First-principles data

crystal	space group	system	measured	theory	result
lead hafnate	Pnma	-	-	r²SCAN	density 9.62 g/cm³; energy above competing phases 112 meV/atom; cohesive energy 6.21 eV/atom
Ge6Ni6Pd5	Amm2	-	-	r²SCAN	density 9.31 g/cm³; energy above competing phases 72 meV/atom; cohesive energy 4.56 eV/atom; states at Fermi level 0.27 per eV per atom
Cl2I2MgRb2	I4/mmm	-	-	r2SCAN+rVV10	density 3.74 g/cm³; energy above competing phases -11 meV/atom; cohesive energy 3.23 eV/atom
Hf21Se8Te6	Imm2	no spin	-	r2SCAN+rVV10	density 10.85 g/cm³; cohesive energy 5.97 eV/atom; states at Fermi level 0.345 per eV per atom
Mn2Ni3Ga	I4/mmm	-	-	r²SCAN	density 8.10 g/cm³; energy above competing phases 13 meV/atom; cohesive energy 4.22 eV/atom; states at Fermi level 0.40 per eV per atom
BaZrSe3	Pnma	-	-	vdW-DF3-opt2	density 5.73 g/cm³; energy above competing phases -33 meV/atom
Lu2ZnSe4	Pnma	-	-	r2SCAN+rVV10	density 6.79 g/cm³; energy above competing phases 25 meV/atom; cohesive energy 4.80 eV/atom
C5Ga2NaTa6	P3m1	-	-	r²SCAN	density 11.44 g/cm³; energy above competing phases 83 meV/atom; cohesive energy 7.14 eV/atom; states at Fermi level 0.34 per eV per atom
K3ScV2O8	P-3m1	-	-	r²SCAN	density 3.06 g/cm³; energy above competing phases -32 meV/atom; cohesive energy 5.55 eV/atom
epsilon-Bi2O3	Pccn	-	Bi2O3 (P21/c): cohesive energy 1735.6 kJ/mol (298.15 K, enthalpy of atomisation at 298 K); Bi2O3 (bismite, P21/c): density 9 g/cm³	r²SCAN	density 8.50 g/cm³; energy above competing phases -40 meV/atom; cohesive energy 3.90 eV/atom
Be3Cl3PS2Si	Fmm2	-	-	r2SCAN+rVV10	density 2.34 g/cm³; energy above competing phases 38 meV/atom; cohesive energy 4.20 eV/atom
CaNiO3	R-3	-	-	r2SCAN+U+rVV10	density 4.40 g/cm³